Calculated properties

orthorhombic CsGaCl4 (caesium tetrachlorogallate) (Pnma, no. 62), (001)-oriented surface, Cl-terminated, with Cl and CsCl2 beneath, from the bulk band edges by DFT-HSE06 => VBM depth below vacuum 8.8 eV
tetragonal ordered ZnSn0.5Si0.5As2(001) slab (I-42m, no. 121), terminated by half a plane of Zn, with 2 As beneath by DFT-r2SCAN => directionally averaged tensile surface stress 0.3 N/m
rhombohedral ScLiCs2Cl6 (R-3m, no. 166), substitutional Ba on the Cs site (Ba_Cs), 6c position, (x, y, z) = (0, 0, 0.13), growth chemical potentials minimizing the defect's E_form by r2SCAN+rVV10 with HSE06 band edges (remark: further charges may be stable) => ΔH_f (E_F = E_VBM + E_g/2) -1.45 eV
orthorhombic BeSiN2 (Pna21), N vacancy, site 4a at 0.08 0.62 0.37, in the growth that favours it most by r2SCAN with HSE06 band edges => ΔE_f(q = +3) with the Fermi energy at the VBM -2.93 eV, ΔE_f(q = +2) with the Fermi energy at the VBM -1.72 eV, ΔE_f(q = +1) with the Fermi energy at the VBM -0.90 eV, ΔE_f(q = 0) with the Fermi energy at the VBM 3.67 eV, ΔE_f(q = -1) with the Fermi energy at the VBM 8.71 eV, ΔE_f(q = -2) with the Fermi energy at the VBM 14.42 eV
monoclinic zinc metasilicate pyroxene, substitutional F on the O site (F_O), at (0.12, 0.26, 0.13), Wyckoff 8f, defect E_form minimized over allowed chemical potentials by r2SCAN with HSE06 band edges => ΔE_f(q = +1) with the Fermi energy at the VBM -2.80 eV, ΔE_f(q = 0) with the Fermi energy at the VBM 1.68 eV, ΔE_f(q = -1) with the Fermi energy at the VBM 6.64 eV
tetragonal MoIn2O6 (P4_2/mnm, no. 136), vacancy on the Mo sublattice (V_Mo), at the chemical potential limit most favorable to the defect by r2SCAN with HSE06 band edges (remark: further charges may be stable) => ΔE_f(q = -2) with the Fermi energy at the VBM 12.50 eV, ΔE_f(q = -4) with the Fermi energy at the VBM 14.81 eV, ΔE_f(q = -5) with the Fermi energy at the VBM 16.39 eV, ΔE_f(q = -6) with the Fermi energy at the VBM 18.31 eV
monoclinic Au2PdF8 (P2_1/c, no. 14), neutral vacancy on the F sublattice (V_F), Wyckoff position 4e at (0.46, 0.73, 0.18), F-rich limit by DFT-r2SCAN => formation energy 2.6 eV
tetragonal Al2CS (I-42d, no. 122), substitutional N on the S site (N_S) by r2SCAN with HSE06 band edges (remark: further charges may be stable) => number of unpaired spins in charge state 0 1, number of unpaired spins in charge state -1 0.00